First-principles data

Task: estimate the HSE06 hybrid DFT result for zirconium tungstomolybdate (P3m1).
Answer: calculated minimum direct band gap 4.80 eV

Task: estimate the r2SCAN meta-GGA result for CdZn7S8 (F-43m).
Answer: shear modulus of elasticity 32 GPa and E-modulus 84 GPa

Task: estimate the the study of adsorption in HSE06 (starting from r2SCAN's structures) result for the (110) surface of Bi3GaO6 (Cmc21).
Answer: ΔE_ads(OH) at the HSE06 level 1.58 eV

Q: What does vdW-DF-cx give for Pb3Te2Br2 (R-3m)?
A: The mean atomic volume is 34.4 Å³ per atom.